DFT results

VO[BO₂F(OH)] in P-1, (111) surface by r2SCAN+U+rVV10 => γ_surf 0.22 J/m^2
SrNd2Co2ThO8 in P4/mmm, (101) surface by DFT (r2SCAN) => γ_surf 1.08 J/m^2
Ba4SiTe2 in I-42d, (332) surface by DFT (r2SCAN) => γ_surf 0.51 J/m^2
Ga₄GeBiAs₂ in Pmm2, (100) surface by DFT (r2SCAN) => γ_surf 0.62 J/m^2
Cs₂Pt(CN)₄ in I4/mcm, (101) surface by DFT (r2SCAN) => γ_surf 0.13 J/m^2
In₂GaTe₃ in C2/m, (20-1) surface by DFT (r2SCAN) => γ_surf 0.03 J/m^2
Sc₃Zr₄Ir₄Cu₃Sn₃Sb₄ in C2, (421) surface by DFT (r2SCAN) (remark: may be polar) => γ_surf 1.65 J/m^2
Ca₃Sn₂GeTe₆ in P-3m1, (01-13) surface by r2SCAN+rVV10 => γ_surf 0.41 J/m^2
Cu₆Ga₂Al in P-62m, (30-32) surface by DFT-PBEsol => γ_surf 1.32 J/m^2
Sr₄Nb₅O₁₅ in C2/m, (111) surface by DFT (r2SCAN) => γ_surf 1.16 J/m^2
LaNiO3 in R-3c, (10-17) surface by DFT (r2SCAN) => γ_surf 1.47 J/m^2
CoAlGeO5 in P-1, (100) surface, no spin by DFT (r2SCAN) (remark: may be polar) => γ_surf 2.15 J/m^2
NdTaO4 in P21/c, (10-2) surface by DFT (r2SCAN) => γ_surf 1.12 J/m^2
NaLaTi₂O₆ in Cmmm, (021) surface by DFT (r2SCAN) => γ_surf 1.22 J/m^2
Zr₈ZnAl₅ in Cmmm, (112) surface by DFT (r2SCAN) => γ_surf 1.99 J/m^2
Os₂FeSb in Fm-3m, (311) surface by DFT (r2SCAN) => γ_surf 1.00 J/m^2